Simulation summary

| compound | space group | system | theory | remark | result |
|---|---|---|---|---|---|
| amorphous InGaZnO4 generated with a cooling rate of 3 K/ps | - | O atom (bonded to 2 In and 1 Zn; 1.56 Å from the defect) at an O vacancy holding two H (charge +2; as one H on metal and a hydroxyl; the missing O was bonded to 2 In and 2 Zn; nearest metals In at 2.1 Å, In at 2.1 Å, Zn at 2.2 Å, Zn at 2.5 Å and Ga at 3.4 Å) | LAK on r2SCAN geometries | such values missed their lab check; a learned potential made the glass | oxygen-17 quadrupolar coupling C_Q 3.78 MHz |
| an antiparallel bilayer of MgBr2 on SnSe2 in AbC BaC stacking | - | sites lettered from the bottom, anions in capitals, strained to a common lattice | optB86b-vdW | not checked against measurements | out-of-plane potential difference (top minus bottom, in vacuum) 135.2 mV; wavenumber of the rigid-layer shear mode 14.2 cm-1; rigid-layer breathing mode frequency 28.6 cm-1 |
| a-HfO2 (6.7 OH/nm²) | - | C atom (bonded to H and 2 C; one of 3 alike) of intact adsorbed pyridine, coverage 0.84 per nm² | r2SCAN ΔSCF on r2SCAN+rVV10 geometries | not checked against measurements; one small patch, and a learned potential made the glass | C 1s core-level shift with respect to C with H and 2 C neighbors in free pyridine, mean over 3 such atoms -0.84 eV; initial-state part of the C 1s shift (relative to C bonded to H and 2 C in gaseous pyridine, a mean over 3 such atoms) 0.41 eV; final-state (screening) part of the C 1s shift (relative to C bonded to H and 2 C in gaseous pyridine, a mean over 3 such atoms) -1.25 eV |
| an N vacancy near the interface of SiO2 on GaN(1-100) | - | 6.2 Å into the GaN from interface 1, at a site bonded to 4 Ga | HSE06 | one site in one model; this method missed its lab check | effective Hubbard correlation energy U of the defect at charge +2 -0.06 eV; effective Hubbard correlation energy U of the defect at charge +1 2.53 eV; effective Hubbard correlation energy U of the defect at charge 0 0.15 eV |
| amorphous mixed oxide of indium, gallium and zinc in the atomic proportions 3:1:1 | - | O atom (bonded to 1 In, 1 Ga and 1 Zn; 2.48 Å from the defect) at an O vacancy holding one H (charge +1; as H on metal; the missing O was bonded to 2 In and 2 Zn; nearest metals Zn at 1.5 Å, In at 2.2 Å, In at 2.3 Å, Zn at 2.3 Å and Zn at 3.4 Å) | HSE06 on r2SCAN geometries | such values missed their lab check; a learned potential made the glass; the sign means little, as η is near 1 | oxygen-17 quadrupolar coupling C_Q -3.24 MHz |
| amorphous In-Zn oxide (In:Zn = 1:2) | - | In atom (bonded to 6 O; to 5 O without the defect; 3.86 Å from the defect) at interstitial H (charge -1; as a hydroxyl; nearest metals Zn at 2.5 Å, Zn at 2.5 Å, In at 2.7 Å, In at 2.9 Å and Zn at 3.0 Å) | HSE06 on r2SCAN geometries | such values missed their lab check, which had only other elements; a learned potential made the glass; it may ionize in a larger cell; metals trap two of the electrons, and in HSE06 such forms are almost never as stable as charge +1; includes a lasting rearrangement of the glass | indium-115 quadrupolar coupling C_Q 97 MHz |
| cubic Ni3Si | Pm-3m, #221 | L12 structure, in tension along [110], other stresses relaxed | RPBE | - | true stress σ at a tensile strain of 1% 2.54 GPa; true stress σ at a tensile strain of 2.5% 5.75 GPa |
| gas-phase abstraction Rh(EtCp)(cod) + CH3 → Rh(cyclo[CH2CH2CHCHCH2CHCHCH])(EtCp) + CH4 | - | cod: 1,5-cyclooctadiene | ωB97M-V//ωB97X-D3(BJ) | this method missed its lab check on transition metals' reaction enthalpies | reaction enthalpy ΔHr (298 K) -69.5 kJ/mol; Gibbs free energy of reaction at 100 °C and 1 bar -71.1 kJ/mol; Gibbs free energy of reaction at 200 °C and 1 bar -71.4 kJ/mol; Gibbs free energy of reaction at 300 °C and 1 bar -71.7 kJ/mol; Gibbs free energy of reaction at 400 °C and 1 bar -71.9 kJ/mol |
| amorphous gallium zinc oxide with an atomic Ga:Zn ratio of 1:1 | - | Ga atom (neighbours O at 1.85, 1.89 and 1.93 Å; H at 2.03 Å; nearest metal Zn at 2.95 Å; 1.92 Å from the defect) with the most spin in its sphere at an O vacancy holding one H (charge 0; as H on metal; the missing O was bonded to 3 Ga; nearest metals Ga at 1.9 Å, Ga at 2.0 Å, Ga at 2.4 Å, Zn at 2.9 Å and Zn at 3.4 Å) | HSE06 on r2SCAN geometries | not checked against measurements; a learned potential made the glass; it may ionize in a larger cell; this method's Ga and In couplings were 30 to 70% too small in two measured radicals; the isotropic part lacks core polarization; this form is never the stable one in HSE06 | isotropic average Tr(A)/3 of the ⁶⁹Ga hyperfine tensor 3526 MHz; principal hyperfine parameter Aii(⁶⁹Ga), smallest by absolute value 3466 MHz; ⁶⁹Ga hyperfine coupling Ayy (intermediate-magnitude principal value) 3467 MHz; ⁶⁹Ga hyperfine coupling Azz (largest-magnitude principal value) 3646 MHz |
| HfSiO4 | I41/amd | Al on Si's site next to La on Hf's site, charge -1, spin 1/2, about C1 symmetry, nucleus: Si with 4 O at 1.62 to 1.64 Å, 2.95 Å from the atom with the most spin | r2SCAN on HSE06 geometries | the isotropic part lacks core polarization | Fermi-contact hyperfine coupling a for silicon-29 7.18 MHz; axial spin-dipolar term b of the ²⁹Si A-tensor (A∥ = a_iso + 2b) -0.46 MHz |
| β-Si3N4(0001) with 6.0 NH2 and 6.0 NH per nm² | - | band of the symmetric N-H stretch of weakly hydrogen-bonded NH2 bonded to Si (one mode per cell) at the reacting site before the step N-H* + SiHCl3 → N-SiHCl2* + HCl, 1.5 nm² cell | rev-vdW-DF2 | not checked against measurements | integrated IR absorption intensity per cell, polarised along the surface normal 0.1 km/mol |
| gaseous Nb(SiH3)F4 | - | name: tetrafluoro(silyl)niobium | binary-encounter-Bethe (BEB) theory on G0W0 levels//ωB97X-D3(BJ) | not checked against measurements | maximum total EI cross section 12.9 Å²; E(σ_max) for electron-impact ionization 92 eV |
| TiI4 adsorbed on Si-terminated C54-TiSi2(111) precovered with 5.9 I per nm² | - | 1.36 nm² cell | optB88-vdW//rev-vdW-DF2 | the same calculation in rev-vdW-DF2 missed its lab check on clean surfaces; an adsorbed state may be short-lived; the layer has a lower arrangement that the search missed; it binds differently on the clean surface | change in E_ads with respect to the pristine surface (positive = less strongly bound) 0.64 eV |
| solid Nb(C11H19N2)3Cl2 (C11H19N2 has SMILES CC(C)(C)c1cc(C(C)(C)C)[n-]n1) | - | molecular crystal, space group P21/c, 4 formula units per primitive cell | rev-vdW-DF2 | - | ⟨Nb–Cl⟩ 2.445 angstrom; ⟨Nb–N⟩ 2.119 angstrom; shortest intermolecular d(C···H) 2.69 angstrom; intermolecular d_min(H···H) 2.12 angstrom; shortest intermolecular d(Cl···H) 2.83 angstrom |
| initially bare Mo(110), then modified (added S: 3.6 per nm²) | - | recoil ejection of Mo from the surface, kick along the outward normal to the Mo atom, which has 10 Mo-Mo and 1 Mo-S bonds to the surface and lies 1.68 Å below the highest atom, 0.84 nm² cell at 0 K, one trajectory after a recoil of 8.081 eV | r2SCAN molecular dynamics | - | outward normal displacement of Mo at t = 14.41 fs 0.57 angstrom; outward normal displacement of Mo at t = 26.91 fs 1.01 angstrom; outward normal displacement of Mo at t = 43.68 fs 1.54 angstrom; outward normal displacement of Mo at t = 62.7 fs 2.08 angstrom; outward normal displacement of Mo at t = 80.9 fs 2.52 angstrom; outward normal displacement of Mo at t = 106.01 fs 3.03 angstrom |
| orthorhombic NiSi | Pnma, #62 | substitutional Os impurity at the Si site | optB86b-vdW on r2SCAN geometries | not checked against measurements | dissolution energy of Os with elemental bulk Os and Si as reference states 3.09 eV |
| amorphous indium zinc oxide with an atomic In:Zn ratio of 5:1 | - | In atom (bonded to 5 O and 1 H; to 6 O without the defect; 2.01 Å from the defect) at an O vacancy holding one H (charge +1; as H on metal; the missing O was bonded to 3 In and 1 Zn; nearest metals In at 1.8 Å, In at 2.0 Å, Zn at 2.2 Å, In at 2.4 Å and In at 3.4 Å) | r2SCAN | not checked against measurements; a learned potential made the glass; includes a lasting rearrangement of the glass; without the cell's charged background, about 0.2 eV higher per unit of positive charge; with the core hole its sign may differ | ΔEB(In 1s, initial state) with respect to the pristine-film In average 0.25 eV; initial-state In 1s core-level binding energy shift relative to the same atom in the defect-free structure 0.20 eV |
| cubic GaSb | F-43m, #216 | in hydrostatic tension | RPBE | - | negative pressure −P at an average linear strain of 0.8% 0.89 GPa; negative pressure −P at an average linear strain of 2% 2.06 GPa; negative pressure −P at an average linear strain of 4% 3.53 GPa; negative pressure −P at an average linear strain of 6% 4.55 GPa; negative pressure −P at an average linear strain of 8% 5.24 GPa; negative pressure −P at an average linear strain of 10% 5.67 GPa |
| Os | P63/mmc | F trapped at a vacancy, F next to 3 Os | r2SCAN | not checked against measurements | binding energy of interstitial fluorine to the vacancy excluding ZPE (positive for attraction) 5.31 eV; ZPE-corrected binding energy of interstitial fluorine to the vacancy (positive for attraction) 5.35 eV |
| S on N's site with added H near the interface of Si3N4 on the polar faces of GaN | - | 3.9 Å into the GaN from interface 1, the Ga face, (0001), of GaN against Si3N4 | HSE06 | one site in one model; shallow levels aren't counted | stable charge state at the VBM of GaN 2 e; charge state with the lowest formation energy for EF at the CBM of GaN 0.00 e |
| bare RuAl(110) | - | ordered monolayer of the alcohol C12H26O (R-OH → RO* + ½ H2, R = dodecyl), 3.99 molecules per nm², 1 per cell | optB88-vdW on rev-vdW-DF2 geometries | not checked against measurements; r2SCAN+rVV10's magnetism here may be an artefact; noisy by about 0.05 eV | surface work function prior to functionalisation 4.91 eV |
| a shorted capacitor of polar (Pca21) Hf0.5Zr0.5O2 (001) between Mo(110) electrodes | - | 8 cation planes thick, ordered alloy, bcc Mo strained to fit the film, abrupt single-domain model, polarization counted from cubic fluorite, with Pt in place of the metal of the electrode's first plane at its top interface, polarized toward the top interface, at the interface that the polarization points away from | r2SCAN+rVV10 | not checked against measurements; an electrode reconstructed | number of contacts per unit area between film O and electrode Mo atoms 18.9 per nm²; shortest distance from a film oxygen atom to an electrode molybdenum atom 2.05 angstrom; interatomic distance averaged over O(film)···Mo(electrode) contacts 2.18 angstrom; number of contacts per unit area between film Hf and electrode Mo atoms 11.4 per nm²; shortest distance from a film hafnium atom to an electrode molybdenum atom 2.97 angstrom; interatomic distance averaged over Hf(film)···Mo(electrode) contacts 3.39 angstrom |
| Cl:Si0.5Ge0.5(100)-(2×1) with both atoms of every dimer singly Cl-terminated | - | surface Cl atom (bonded to Si; 1.2 Å below the adsorbate-free surface's top heavy atom) beside intact adsorbed pyridine, coverage 0.82 per nm² | PBEsol ΔSCF on r2SCAN+rVV10 geometries | one random arrangement of the alloy; a bond of the surface opens | Cl 2p3/2 core-level binding energy (CLBE, from the surface's pre-adsorption vacuum level, aligned to one measured peak) 203.54 eV |
| cubic Nb | Im-3m, #229 | Be interstitial migration | PBEsol on r2SCAN geometries | not checked against measurements | transition-state solution energy of Be, highest saddle, vs. elemental bulk Be 2.50 eV |
| cubic BN | F-43m, #216 | complex formed by a substitutional C impurity at the N site and a missing N atom, charge 0, Cs symmetry, atom: the defect's C, with 4 B as neighbours | HSE06 at r2SCAN's lattice | - | Einstein frequency along the stiffest axis (all other atoms fixed) 1067 cm-1 |
| surface obtained by adding 26.7 F atoms per nm² to bare Al(110) | - | recoil ejection of F from the surface, kick along the outward normal to the F atom, which has 2 F-Al bonds to the surface and is outermost, 0.90 nm² cell at 0 K, one trajectory after a recoil of 9.202 eV | r2SCAN molecular dynamics | - | force on F at 5.72 fs (positive back toward the surface) 4.13 eV/Å; force on F at 12.21 fs (positive back toward the surface) 3.94 eV/Å; force on F at 18.61 fs (positive back toward the surface) 2.97 eV/Å; force on F at 27.78 fs (positive back toward the surface) 1.80 eV/Å; force on F at 38.74 fs (positive back toward the surface) 1.03 eV/Å; force on F at 49.13 fs (positive back toward the surface) 0.55 eV/Å |
| antipolar orthorhombic (Pbca) HfO2 with Mg on 3.12% of cation sites, compensating vacancies on 1.56% and uncompensated vacancies on 1.56% of O sites | - | stress-free, one quasi-random Hf31MgO62 cell | r2SCAN+rVV10 | - | crystal volume per cation-sublattice site 32.78 Å3 |
| diffusion of the pair of substitutional Mg and a vacancy on Si sites along the coincidence interface of tetragonal MoSi2(110) with Ti-terminated TiN(111) | - | matched at 4:9 surface cells, rotated by 0.1°, TiN strained by 0.9% and 0.6% | PBEsol | the same calculation in r2SCAN missed its lab check; an idealized interface; may be too low, as the bulk's cell is small | ΔE_seg (reference: same defect in bulk MoSi2, negative = segregation favored) -1.37 eV |
| otherwise clean GaAs(111)A with the 2×2 reconstruction | - | reaction PH3(g) + CH3* → PH2* + CH4(g) (exchange with a surface group; the molecule's H atom bonds to the surface group's C atom, and the rest of the molecule stays on the surface) at a surface Ga atom, a neighbouring As bears H, 1.66 nm² cell | transition-state theory on RPBE//r2SCAN+rVV10 | not checked against measurements | base-10 logarithm of the per-site rate (s⁻¹, per free site) of barrier crossing from the gas at 1 Torr and 400 °C -6.2; base-10 logarithm of the per-site rate (s⁻¹, per free site) of barrier crossing from the gas at 1 Torr and 550 °C -4.7; base-10 logarithm of the per-site rate (s⁻¹, per free site) of barrier crossing from the gas at 1 Torr and 700 °C -3.6 |
| the reaction Ta(N(CH3)2)5* + H* → Ta(N(CH3)2)4* + HN(CH3)2* on N-terminated ε-TaN(10-11) | - | - | rev-vdW-DF2 | this method puts whole depositions too far uphill | reaction energy at infinite separation of the adsorbed species -1.59 eV |
| gas-phase conversion of SiHCl(OH)2 to SiH(OH)3 via protonolysis by H2O with release of HCl | - | - | ωB97M-V//ωB97X-D3(BJ) | - | Eckart transmission coefficient for the highest-energy transition state at 100 °C 1; Eckart transmission coefficient for the highest-energy transition state at 200 °C 1; Eckart transmission coefficient for the highest-energy transition state at 300 °C 1; Eckart transmission coefficient for the highest-energy transition state at 400 °C 1 |
| gas-phase conversion of SnClF3 to SnF4 via protonolysis by HF with release of HCl | - | - | r2SCAN-D4//ωB97X-D3(BJ) | - | reaction enthalpy ΔHr (298 K) 34.1 kJ/mol |